[DFT-r2SCAN] melt-quenched amorphous InGaZnO₄ (quench rate 270 K/ps), O atom (bonded to 1 In and 2 Ga; 3.42 Å from the defect) at interstitial H (charge -1; as a hydroxyl; nearest metals Zn at 2.6 Å, Zn at 2.7 Å, Zn at 2.8 Å, In at 2.9 Å and In at 3.3 Å) (remark: such values missed their lab check; a learned potential made the glass; metals trap two of the electrons, and in HSE06 such forms are almost never as stable as charge +1; includes a lasting rearrangement of the glass): ¹⁷O C_Q = 5.61 MHz, quadrupolar asymmetry = 0.33